crystal, symmetry, case, functional, result
greenockite (cadmium monosulfide), -, uniaxial [0001] strain of +2%, DFT-LDA, "strain energy Es 2.183 meV/atom; uniaxial stress (+ tensile, − compressive) 1.462 GPa"
InGa4P2As3, R3m, -2.4% biaxial strain in the (0001) plane, MACE-MPA-0 (machine-learned potential), "strain energy Es 12.88 meV/atom; average in-plane normal stress (+ tensile, − compressive) -3.757 GPa"
orthorhombic diantimony triselenide, -, uniaxial [001] strain of +2%, DFT-LDA, "strain energy Es 1.457 meV/atom; uniaxial stress (+ tensile, − compressive) 0.938 GPa"
zinc-blende ZnS, "F4̄3m, cubic", (111) in-plane biaxial strain of +1%, DFT-LDA, "strain energy Es 1.942 meV/atom; average in-plane normal stress (+ tensile, − compressive) 1.628 GPa"